Q: What does LDA give for the (010) monoclinic Zr2PtGe surface (space group #11) (5.9 Å film) (remark: doubtful: it includes the strain energy of another functional's geometry)?
A: The surface energy per unit area is 2.1 J/m2.

Q: What does HSE06 give for the (110) tetragonal LaRhGe surface (space group #109) (12.2 Å film) (remark: doubtful: it includes the strain energy of another functional's geometry)?
A: The surface energy per unit area is 1.1 J/m2.

Q: What does r2SCAN give for the (010) orthorhombic ordered Hf0.25Ti1.75N surface (space group #44) (6.9 Å film)?
A: The surface energy per unit area is 2.5 J/m2.

Q: What does PET-MAD-S 1.6 (machine-learned potential) give for the (11-20) rhombohedral HfSnS2 surface (space group #166) (13.9 Å film)?
A: The surface energy per unit area is 0.7 J/m2.

Q: What does LDA give for the (110) surface of SrAgBi (space group F-43m) (12.5 Å film) (remark: doubtful: it includes the strain energy of another functional's geometry)?
A: The surface energy per unit area is 0.7 J/m2.

Q: What does PET-OMat-S (machine-learned potential) give for the (110) tetragonal Sc4NiCu3 surface (space group #123) (9.0 Å film)?
A: The surface energy per unit area is 1.1 J/m2.

Q: What does r2SCAN give for the (11-20) rhombohedral SrNi2Ge surface (space group #166) (8.2 Å film)?
A: The surface energy per unit area is 1.2 J/m2.

Task: estimate the r²SCAN+SOC result for the (100) tetragonal Ti2Ga5 surface (space group #127) (18.1 Å film) (remark: doubtful: it includes the strain energy of another functional's geometry).
Answer: surface energy per unit area 1.7 J/m2

Task: estimate the MS-PBEl result for the (010) monoclinic LiSnBr3 surface (space group #11) (6.5 Å film) (remark: doubtful: it includes the strain energy of another functional's geometry).
Answer: surface energy per unit area 0.1 J/m2

Q: What does HISS give for the (110) tetragonal ordered Sr0.75Ca0.25S surface (space group #123) (14.7 Å film) (remark: doubtful: it includes the strain energy of another functional's geometry)?
A: The surface energy per unit area is 0.4 J/m2.

Task: estimate the HSEsol result for the (100) surface of FeRhCu2 (space group I-4m2) (7.3 Å film) (remark: doubtful: it includes the strain energy of another functional's geometry).
Answer: surface energy per unit area 2.1 J/m2

Q: What does LDA give for the (11-20) rhombohedral ordered In0.5Ga0.5F3 surface (space group #148) (5.2 Å film) (remark: doubtful: it includes the strain energy of another functional's geometry)?
A: The surface energy per unit area is 0.9 J/m2.

Q: What does PBEsol give for the (11-20) surface of HfCuZn (space group P-6m2) (8.6 Å film)?
A: The surface energy per unit area is 2.0 J/m2.

Task: estimate the MACE-MPA-0 (machine-learned potential) result for the (100) orthorhombic TiVGe surface (space group #62) (6.6 Å film).
Answer: surface energy per unit area 2.3 J/m2

Q: What does MS1 give for the (100) monoclinic BaIrCu surface (space group #12) (21.2 Å film) (remark: doubtful: it includes the strain energy of another functional's geometry)?
A: The surface energy per unit area is 0.5 J/m2.

Task: estimate the r2SCAN result for the (010) orthorhombic Ni2VP3 surface (space group #26) (8.6 Å film).
Answer: surface energy per unit area 1.7 J/m2

Task: estimate the HSE06 result for the (10-11) rhombohedral Sc6BiO12 surface (space group #148) (11.9 Å film) (remark: doubtful: it includes the strain energy of another functional's geometry).
Answer: surface energy per unit area 1.2 J/m2

Q: What does r2SCAN give for the (100) orthorhombic ordered Sb2Se0.5Te2.5 surface (space group #44) (6.5 Å film)?
A: The surface energy per unit area is 0.2 J/m2.

Q: What does HSE06 give for the (001) facet of spodumene (LiAlSi2O6) (9.8 Å film)?
A: The surface energy per unit area is 1.5 J/m2.

As measured, TiO2 (rutile, P42/mnm) has a mean surface energy of 2.2 J/m² (calorimetry).
Q: What does rigid-ion Morse (force field) give for the (001) surface of rutile TiO2 (space group P42/mnm) (4.4 Å film)?
A: The surface energy per unit area is 2.4 J/m2.

Task: estimate the HSE06 result for the (110) surface of BaPo (space group Fm-3m) (12.5 Å film).
Answer: surface energy per unit area 0.5 J/m2

Q: What does vdW-DF2 give for the (010) surface of Cu2GeO3 (space group Cc) (10.6 Å film) (remark: doubtful: it includes the strain energy of another functional's geometry)?
A: The surface energy per unit area is 0.8 J/m2.

Task: estimate the MACE-MPA-0 (machine-learned potential) result for the (11-20) surface of BaLa2Co (space group P-3m1) (4.1 Å film).
Answer: surface energy per unit area 0.6 J/m2

Task: estimate the PBEsol result for the (010) surface of GeSiC (space group Cm) (6.6 Å film).
Answer: surface energy per unit area 1.3 J/m2